Calculated properties

Rh₃YAs(001) in I4mm, #107, sites: 1
functional: RPA, on RPBE's structures
adsorption energy of H in the RPA: -0.79 eV

PdSbTe(100) in P2₁3, #198
functional: RPA, on RPBE's structures
adsorption energy of H in the RPA: 0.27 eV